DFT results

formula; space group; theory; DD-r2SCANH minimum direct gap minus fundamental gap [eV]
BaCl2; P-62m; DD-r2SCANH with spin-orbit coupling; 0.00
Ca3SbAs; R-3; DD-r2SCANH with spin-orbit coupling; 0.04